DFT results

harmonic transition-state theory on rev-vdW-DF2 gives the reaction Rh(acac)(cod)* → Rh(cod)* + acac* on Rh(211) precovered with 11.2 H per nm² (1.78 nm² cell, acac: acetylacetonate, cod: 1,5-cyclooctadiene) (remark: this method missed its lab check on clean surfaces' barriers; any barrier to entering the layer is left out; only an estimate, as no saddle converged; may be too fast, as any rise to the separated fragments isn't counted) a log10(sr) at 300 °C, with sr the reactive sticking coefficient without blocking by the layer of 0.0.
harmonic transition-state theory on RPBE//rev-vdW-DF2 gives the reaction RuCl2(CO)3* → RuCl2(CO)2* + CO* on Ru(0001) precovered with 3.9 CH3 per nm² (1.02 nm² cell) (remark: may be too fast, as any rise to the separated fragments isn't counted) a log10(sr) at 300 °C, with sr the reactive sticking coefficient without blocking by the layer of 0.0.
harmonic transition-state theory on RPBE//rev-vdW-DF2 gives the reaction HCOOH* → HCOO* + H* on Mo(110) precovered with 1.8 CH2CHCHCH2 per nm² (1.12 nm² cell) (remark: the layer has a lower arrangement that the search missed; any barrier to entering the layer is left out) a log10(sr) at 300 °C, with sr the reactive sticking coefficient without blocking by the layer of -3.6.
harmonic transition-state theory on RPBE//rev-vdW-DF2 predicts that CH3CH2OH* → CH3CHOH* + H* on Ir(111) precovered with 2.9 PF3/nm² (slab cell with a surface area of 1.03 nm²) (remark: any barrier to entering the layer is left out) has a log10(sr) at 300 °C, with sr the reactive sticking coefficient without blocking by the layer of -10.5.
harmonic transition-state theory on optB88-vdW//rev-vdW-DF2 gives the reaction Ni(PF3)4* → Ni(PF3)3* + PF3* on Al/Ni-terminated NiAl(110) (remark: the same calculation in rev-vdW-DF2 missed its lab check on barriers) a log10 of the probability of reaction per surface impingement from the gas at 300 °C of -8.6.
harmonic transition-state theory on optB88-vdW//rev-vdW-DF2 predicts that the reaction TiCpCl3* → Ti(cyclo[CCHCHCHCH])Cl3* + H* on Al-terminated γ-TiAl(110) precovered with 17.5 Al per nm² (1.37 nm² cell) (remark: the same calculation in rev-vdW-DF2 missed its lab check on clean surfaces' barriers; the barrier may be too low, as DFT didn't follow the whole path; the saddle is mainly another motion than the bond's breaking; may be too fast, as any rise to the separated fragments isn't counted) has a log10 of the probability of reaction per surface impingement from the gas at 300 °C of -3.9.
harmonic transition-state theory on r2SCAN+rVV10//rev-vdW-DF2 predicts that the splitting of surface-bound SiH2I2 into adsorbed SiH2I and one iodine adatom on the silicon-terminated (110) face of Mo3Si precovered with 17.0 oxygen atoms per square nanometer (slab cell with a surface area of 1.35 nm²) (remark: the same calculation in rev-vdW-DF2 missed its lab check on clean surfaces' barriers; the layer has a lower arrangement that the search missed; the surface itself rearranges; counts from the reactant's rearranged layer; the top may be too high, as its layer is in a higher form than the reactant's; the search may have missed a lower arrangement of the layer; may include a further rebuilding of the surface; any barrier to entering the layer is left out; only an estimate, as no saddle converged) has a log10(sr) at 300 °C, with sr the reactive sticking coefficient without blocking by the layer of -1.1.
harmonic transition-state theory on rev-vdW-DF2 predicts that the reaction CH4* → CH3* + H* on Si-terminated tetragonal MoSi2(112) precovered with 6.5 CH3 per nm² (slab cell with a surface area of 1.24 nm²) (remark: this method missed its lab check on clean surfaces' barriers; the layer has a lower arrangement that the search missed; the surface itself rearranges; may include a further rebuilding of the surface) has a log10(sr) at 300 °C, with sr the reactive sticking coefficient without blocking by the layer of -18.7.